DFT results

When wurtzite GaN with Er on 33.3% of the cation sites (stress-free, one quasi-random Ga32Er16N48 cell, single domain) is calculated with r2SCAN meta-GGA (remark: the same calculation in r2SCAN+rVV10 missed its lab check), the piezoelectric tensor component d33 is 14.3 pm/V, the piezoelectric tensor component d31 is -6.1 pm/V, the piezoelectric tensor component d15 is -4.6 pm/V and the d33,f of a substrate-clamped film along the c axis is 7.82 pm/V.
We ran DFT-LDA on polar o-ZrO2 with 3.12% of the cations replaced by Si (stress-free, one quasi-random Zr31SiO64 cell, single domain, axis 1 the long one and 3 along the polarization as counted from fluorite) (remark: not checked against measurements) and found that its piezoelectric tensor component d33 is -3.4 pm/V, its piezoelectric tensor component d31 is -1.8 pm/V, its piezoelectric tensor component d32 is -3.0 pm/V, its piezoelectric tensor component d15 is -3.2 pm/V, its piezoelectric tensor component d24 is 12.6 pm/V and its d33,f of a substrate-clamped film along the c axis is -4.96 pm/V.
When polar orthorhombic (Pca21) ZrO2 with Pb on 3.12% of the cation sites and compensating vacancies on 1.56% of the O sites (stress-free, one quasi-random Zr31PbO63 cell, single domain, axis 1 the long one and 3 along the polarization as counted from fluorite) is calculated with r2SCAN meta-GGA (remark: not checked against measurements), the piezoelectric tensor component d33 is -1.5 pm/V, the piezoelectric tensor component d31 is -3.9 pm/V, the piezoelectric tensor component d32 is -3.8 pm/V, the piezoelectric tensor component d15 is -3.9 pm/V, the piezoelectric tensor component d24 is 8.6 pm/V and the d33,f of a substrate-clamped film along the c axis is -3.75 pm/V.
We ran DFT-LDA on wurtzite-type AlN with magnesium substituted on 12.5% and molybdenum on 4.17% of the cation sites (stress-free, one quasi-random Al40Mg6Mo2N48 cell, single domain) (remark: the same calculation in r2SCAN+rVV10 missed its lab check) and found that its piezoelectric tensor component d33 is 10.8 pm/V, its piezoelectric tensor component d31 is -4.0 pm/V, its piezoelectric tensor component d15 is -3.1 pm/V and its d33,f of a substrate-clamped film along the c axis is 7.51 pm/V.